| crystal | space group | system | theory | remark | result | measured |
|---|---|---|---|---|---|---|
| Ba₂ZrPbO₆ | No. 123 | +1% uniaxial strain along [001] | r2SCAN | - | CBM effective mass 0.22 m₀ | - |
| MnCoPdNi | Pmmm | - | MACE-MPA-0 (machine-learned potential) | - | lowest optical phonon frequency at Γ (imaginary shown as negative) 133.8 cm-1 | - |
| LaScAlN3 | I4mm | - | PET-OMat-S (machine-learned potential) | without LO-TO splitting | maximum zone-center phonon frequency (no LO-TO splitting) 757 cm-1 | - |
| K2NiF4-type Ba₂SnO₄ | - | - | LDA | doubtful: it includes the strain energy of another functional's geometry | formation energy -2.78 eV per atom | - |
| Sn₄Ge₇Si | No. 156 | -0.8% biaxial strain in the (0001) plane | optB88-vdW | - | N(E) within ~0.4 eV of EF 0.140 states/eV per atom | - |
| CdS | No. 186 | - | WC | - | theoretical minimum direct band gap 1.014 eV | CdS (sphalerite, F-43m): band gap 2.42 eV (298 K) |
| PtS2 | - | sheet, +1.2% biaxial strain in its plane | PBE | - | CBM depth below vacuum 4.63 eV | - |
| Hf₂MoN₃ | No. 164 | - | PET-MAD-S 1.6 (machine-learned potential) | - | lowest optical phonon frequency at Γ (imaginary shown as negative) 96.94 cm-1 | - |
| IrPt₂NiSi₄ | No. 6 | - | PBE | doubtful: it includes the strain energy of another functional's geometry | formation energy -0.63 eV per atom | - |
| AuCu₃In₂ | No. 187 | - | MACE-MPA-0 (machine-learned potential) | without LO-TO splitting | maximum zone-center phonon frequency (no LO-TO splitting) 180 cm-1 | - |
| VSnTe₄ | No. 156 | - | r2SCAN+rVV10 | - | net magnetic moment μ 0.27 μ_B/atom | - |
| D022 NbAl₃ | - | - | r2SCAN | - | volume 15.7 Å³ per atom | - |
| NaCa | No. 123 | on the lattice of SrCa | PBEsol | doubtful | Fermi velocity averaged over the Fermi surface 5.607 10⁵ m/s | - |
| MnCoNiSi | No. 216 | - | PBE | - | N(E) within ~0.2 eV of EF 0.925 states/eV per atom; Fermi velocity averaged over the Fermi surface 2.895 10⁵ m/s; near-EF spin polarization -46.57 %; highest spin magnetic moment among all atomic sites 3.119 μ_B | - |
| B8 BaO | - | -2.4% uniaxial strain along [1-100], other dimensions held | SevenNet-l3i5+D3(BJ) (machine-learned potential) | - | strain energy 4.475 meV per atom; uniaxial stress (+ tensile, − compressive) -2.886 GPa | - |
| B20 PtAl | - | - | SevenNet-l3i5 (machine-learned potential) | - | volume 14.9 Å³ per atom | - |